Simulation summary

Crystal	System	Theory	Difference between the numbers of majority- and minority-spin electrons at 1.3 Å	Difference between the numbers of majority- and minority-spin electrons at 1.4 Å	Difference between the numbers of majority- and minority-spin electrons at 1.5 Å	Difference between the numbers of majority- and minority-spin electrons at 1.6 Å	Difference between the numbers of majority- and minority-spin electrons at 1.8 Å	Difference between the numbers of majority- and minority-spin electrons at 2 Å
krypton–technetium neutral-atom pair in isolation	lowest unrestricted SCF solution located	scalar-relativistic r²SCAN	3	3	3	3	3	3